{"formula": "TmCd3", "sg": "#221", "xc": "PBEsol+SOC", "density of states within about 0.4 eV of the Fermi energy [states/eV per atom]": 2.338, "maximum spin magnetic moment on a single atom [μ_B]": 1.126, "maximum absolute m_orb over all atomic sites [μ_B]": 2.268}
{"formula": "FrZnAs", "sg": "P-6m2", "xc": "r²SCAN", "G_VRH [GPa]": 21.50, "modulus of elasticity (Hill average) [GPa]": 53.00, "elastic tensor component C11 [GPa]": 83.94, "elastic tensor component C12 [GPa]": 25.10, "elastic tensor component C13 [GPa]": 8.33, "elastic tensor component C33 [GPa]": 56.32}